RPBE//r2SCAN+rVV10 predicts that H2 adsorbed on a full inhibitor layer of benzotriazole (bound by benzotriazole → C6H4N3* + ½ H2; 5.0 per nm²) on bare TiN(100) slab (1.78 nm² supercell) (remark: r2SCAN+rVV10 missed its lab check on layers' densities and losses) has a molecular adsorption energy (negative if bound) of 0.24 eV.